Computed values

CdHg₂Zn₂Te₅ (cadmium mercury zinc telluride) [I-4m2, tetragonal]
functional: Stillinger-Weber (force field)
remark: without LO-TO splitting
top zone-centre optical mode: 259 cm⁻¹

V2IrTe6 [C2/m], (010) surface, 4.0 Å film
functional: GGA-PBEsol
net magnetic moment μ: 0.24 μ_B/atom

Ta2Mo2C3 [C2/m], (010) surface, 7.7 Å film
functional: HSE
DOS within ~0.2 eV of EF: 0.337 states/eV per atom

ZrHf₃C₂N₂(11-20) [R3m, rhombohedral], 8.1-Å-thick slab
functional: HISS
DOS within ~0.2 eV of EF: 0.247 states/eV per atom

Mg2LaCo9 [C2/m], neutral Mg vacancy, 36-atom cell, from the pure elements
functional: r²SCAN
E_form: 2.45 eV

Mg₆SeS₂Te₃ [P31m, trigonal]
functional: r²SCAN
theoretical band gap Eg: 2.21 eV

SiO₂ [C2, monoclinic]
functional: GGA-PBEsol
a-axis lattice constant: 7.622 Å
b: 11.99 Å
c lattice constant: 4.930 Å
interaxial angle β in the conventional cell: 113.8 deg

Fe-Pd-Ni compound Fe₂PdNi [I4/mmm, tetragonal], (100) surface, 9.0-Å-thick slab
functional: HSE
highest spin moment of any atom: 3.421 Bohr magnetons

Y-Pd-Au compound YPd₃Au₄ [I4/mmm, tetragonal], (100) surface, 4.1-Å-thick slab
functional: GGA-PBEsol
remark: doubtful
DOS within ~0.2 eV of EF: 0.422 states/eV per atom

BaSrPdGa [R3m], (11-20) surface, 8.9 Å film
functional: MACE-MPA-0 (machine-learned potential)
surface energy γ: 0.46 J/m²

Ag₄Al₃InSe₈ (silver aluminum indium selenide) [C2, monoclinic]
functional: PET-OMat-S (machine-learned potential)
shear sound speed (polycrystalline): 1.771 km/s
Debye characteristic temperature from elastic data: 199.8 K

AgHg₂AlS₄ (silver mercury aluminum sulfide) [I-42m, tetragonal], (100) surface, 8.6-Å-thick slab
functional: r²SCAN
electron affinity (EA): 4.70 eV

Pd2NiPt3Si4 [Amm2]
functional: PET-OMat-S (machine-learned potential)
V/N: 14.2 Å^3/atom

Ca-Au compound Ca₅Au₂ [C2/c, monoclinic], (001) surface, 11.4-Å-thick slab
functional: TASK
E_vac − EF: 2.42 eV

Ta3WIr4 [Pmmm], Pd substituting for Ir (next to 4 Ir, 6 Ta and 2 W), 1 in 16
functional: r²SCAN+SOC
remark: doubtful: it includes the strain energy of another functional's geometry
substitution energy E_sub: 0.65 eV

Pd-Zn compound PdZn₃ [I4/mmm, tetragonal], (100) surface, 9.4-Å-thick slab
functional: optB88-vdW
remark: doubtful
DOS within ~0.2 eV of EF: 0.239 states/eV per atom

Co2Pt [I4/mmm], (110) surface, 9.3 Å film
functional: GGA-PBEsol
net magnetic moment μ: 1.31 μ_B/atom

Mo₃S₄ (molybdenum sulfide) [R-3, rhombohedral], Cl_S (3-fold site), 1 out of 16
functional: vdW-DF-C09
remark: doubtful: it includes the strain energy of another functional's geometry
substitution energy E_sub: -0.54 eV

Nb [P6₃/mmc, hexagonal], substitutional vanadium (16-fold site), 1 out of 36
functional: optB88-vdW
remark: doubtful: it includes the strain energy of another functional's geometry
substitution energy E_sub: 1.13 eV

CrMgP₂O₇ [C2, monoclinic], neutral Va_O (site 3 of 4), 33-atom supercell, elemental reference states
functional: HSE
E_form: 4.48 eV

NbSn2Se2S4 [C2/m]
functional: PET-OMAD-S (machine-learned potential)
remark: doubtful: it includes the strain energy of another functional's geometry
ΔE_mix vs. C2/m NbSn₂S₆ and C2/m NbSn₂Se₆: 7.707 meV per atom

MgScCrS₄ (magnesium scandium chromium sulfide) [Imma, orthorhombic], neutral Cr_Mg, 28-atom supercell
functional: optB88-vdW
total spin magnetic moment of the cell: 16 Bohr magnetons
highest spin moment of any atom: 3.657 Bohr magnetons

AgZn3InS5 [P1], Sb substituting for S (site 2 of 10), 1 in 20
functional: HSE
substitution energy E_sub: 2.85 eV

Ga₂In₂PSb₃(11-20) [P3m1, trigonal], 10.8-Å-thick slab
functional: HISS+SOC
electron affinity (EA): 3.67 eV

TiAu2 [I4/mmm], (101) surface, 15.8 Å film
functional: WC
DOS within ~0.2 eV of EF: 0.857 states/eV per atom
spin polarization near EF: 19.53 %
highest spin moment of any atom: 0.345 Bohr magnetons

Y₄AlCl₅ (yttrium aluminum chloride) [C2/m, monoclinic]
functional: HSE
DOS within ~0.2 eV of EF: 0.191 states/eV per atom

MgBi₂O₄ (magnesium bismuth oxide) [C2/m, monoclinic], (010) surface, 5.0-Å-thick slab
functional: PBEsol+D3(BJ)
ionization energy: 5.06 eV

Zr5MnSb3 [P63/mcm], W substituting for Zr (8-fold site), 1 in 20
functional: mBEEF
DOS within ~0.4 eV of EF: 0.690 states/eV per atom
spin polarization near EF: -14.42 %
total spin magnetic moment of the cell: 11.81 Bohr magnetons
highest spin moment of any atom: 3.496 Bohr magnetons

Pt-Ni-Cu-Al compound PtNiCuAl₃ [P3m1, trigonal], neutral Va_Al (next to 6 Al, 3 Cu, 2 Ni and 3 Pt), 36-atom supercell
functional: r²SCAN-L
DOS within ~0.4 eV of EF: 0.256 states/eV per atom

wollastonite-type CaGeO₃, Pt_Ge (site 2 of 3), 1 out of 6
functional: r²SCAN+rVV10
remark: doubtful: it includes the strain energy of another functional's geometry
substitution energy E_sub: 6.21 eV

HfZr₂SnSe₈ (hafnium zirconium tin selenide) [P-3m1, trigonal]
functional: vdW-DF3-opt2
theoretical largest energy gap near the Fermi level: 0.275 eV
theoretical HOMO-LUMO energy gap ΔEHL: 0.275 eV

Co-Zn compound Co₃Zn [P4/mmm, tetragonal], (110) surface, 7.1-Å-thick slab
functional: HSE
E_vac − EF: 4.17 eV